DFT results

[HSE06] BaAg2GeS4 in I222, No. 23, (010) surface, d_slab = 10.3 Å: electron affinity = 3.63 eV
[r2SCAN] HfSn4SSe9, sheet (remark: doubtful): electron affinity = 5.56 eV
[HSE06] Cd2ZnS2Te in Imm2, No. 44, (100) surface, d_slab = 6.2 Å (remark: doubtful: the cells may differ in a second way, such as a distortion that only some of them made, so their differences needn't come from the stated change): electron affinity = 3.58 eV
[r2SCAN] SnGe4Se2Te3 in R3m, No. 160, (11-20) surface, d_slab = 4.1 Å: electron affinity = 3.95 eV
[HSE06] wurtzite-derived Mg2SbN3 in Cmc21, (110) surface, 15.4 Å film: electron affinity = 3.72 eV
[HSE12s] dipotassium ditungstate in P2_1/c, No. 14, (010) surface, d_slab = 13.7 Å: electron affinity = 2.83 eV
[HSE06+D3(BJ)] indium sesquitelluride in P1, No. 1, two-dimensional (2D) nanosheet, number of layers: 2 (remark: doubtful): electron affinity = 4.99 eV
[N12-SX] Cs2CdAsH in P2_1/m, No. 11, (100) surface, d_slab = 14.5 Å: electron affinity = 1.00 eV
[HISS] Cd2SSe in I-42d, (110) surface, 8.4 Å film: electron affinity = 3.95 eV
[HISS] La2WN4 in Fddd, No. 70, (010) surface, d_slab = 13.3 Å: electron affinity = 2.61 eV
[optB88-vdW] CaAg2SnS4 in I-42m, No. 121, (100) surface, d_slab = 9.2 Å: electron affinity = 4.39 eV
[WC] In3PAs2 in Imm2, (100) surface, 8.5 Å film: electron affinity = 3.91 eV
[HSE06] Fr2RbSb in P6_3/mmc, No. 194, (0001) surface, d_slab = 6.0 Å: electron affinity = 1.54 eV
[HSE06] Hf4TiSSe9, two-dimensional (2D) nanosheet: electron affinity = 4.97 eV
[MS2] PbSnTe2 in R3m, (11-20) surface, 8.8 Å film: electron affinity = 3.75 eV
[HSE06] Sr2ZnNBi in P2_1/m, No. 11, (010) surface, d_slab = 4.2 Å: electron affinity = 1.85 eV
[HISS] K2Na2HgAs2 in R-3m, No. 166, (11-20) surface, d_slab = 8.0 Å: electron affinity = 2.35 eV
[LDA] InGeTe3 in P-31m, No. 162, two-dimensional (2D) nanosheet, 1-layer-thick film: electron affinity = 4.58 eV
[HSE06+D3(BJ)] SnH2F2 in P2_1, No. 4, two-dimensional (2D) nanosheet, 1-layer-thick film: electron affinity = 1.40 eV
[PBEsol] Na4SnSe4 in P-42_1c, No. 114, (001) surface, d_slab = 3.6 Å: electron affinity = 3.65 eV
[BLYP] In4AlN2As3 in R3m, No. 160, (11-20) surface, d_slab = 3.9 Å: electron affinity = 3.02 eV
[mBEEF] potassium trifluorostannate(II) in R-3, No. 148, (10-11) surface, d_slab = 21.4 Å: electron affinity = 1.34 eV
[LDA] YTaIr2Sb2 in Pmn2_1, No. 31, (100) surface, d_slab = 11.2 Å: electron affinity = 3.96 eV
[LDA] trigermanium tetranitride, (0001)-oriented slab, thickness of about 8 Å, with substitution of the outermost N by P: electron affinity = 4.98 eV